First-principles data

With HSE, we obtain for ZrRhAs (F-43m) a length of lattice vector a of 6.043 Å, a volumetric mass density of 8.100 g/cm^3, an average nearest-neighbor distance of 2.617 Å and a mean As–neighbor distance (4 nearest neighbors) of 2.617 Å. Calculations on the CuTe2Zr6 (10-10) surface (P-62m, no. 189) (13.1 Å film) with r²SCAN yield a surface energy of 1.37 J/m². Calculations on the BrSbSr2 (101) surface (I41/amd, no. 141) (5.8 Å film) with HSE yield an average nearest-neighbor distance of 3.145 Å, a z_max − z_min of the slab's atomic positions of 4.359 Å and a shortest interatomic distance of 3.118 Å. Calculations on Nb2TeSe5 (Pm) with TM (remark: doubtful: it includes the strain energy of another functional's geometry) yield an energy relative to the composition-weighted average of NbTe3 and NbSe3 in their P21/m forms of 10.72 meV atom⁻¹. With r²SCAN, we obtain for PtPdGe (P4/nmm) a length of lattice vector a of 3.808 Å, a lattice parameter c of 6.410 Å, a volumetric mass density of 13.37 g/cm^3, an average nearest-neighbor distance of 2.441 Å and a mean Pd–neighbor distance (12 nearest neighbors) of 2.749 Å. With r²SCAN, we obtain for the (100) surface of EuGa4 (I4/mmm) (6.5 Å film) (remark: doubtful) a near-Fermi-level density of states (DOS, window half-width ≈ 0.2 eV) of 0.691 states/eV per atom and a spin polarisation of the electronic states near the Fermi level of 21.24 %. Calculations on the (010) surface of MnAlSi (Pnma) (7.6 Å film) with PET-OMat-S (machine-learned potential) yield a surface energy of 2.29 J/m². Calculations on AuCu11Ga12Mn12 (P-62m, no. 189) with GGA-PBEsol yield a length of lattice vector a of 7.126 Å and a lattice parameter c of 10.55 Å. Calculations on the (110) surface of NpO2 (Fm-3m) (9.4 Å film) with GGA-PBEsol yield a largest local spin magnetic moment μ_spin of 2.615 μB. With HISS, we obtain for As2K2Pt (Cmcm, no. 63) a calculated smallest direct gap of 1.345 eV. With GGA-PBEsol, we obtain for Al2AuCaPt (P4/nmm, no. 129) a near-Fermi-level density of states (DOS, window half-width ≈ 0.4 eV) of 0.499 states/eV per atom. Calculations on AlFe2Hf2InIrRh (I212121, no. 24) with PET-OMat-S (machine-learned potential) yield a polycrystalline transverse sound velocity of 2.699 km/s and a Debye temperature from elastic wave velocities of 360.1 K.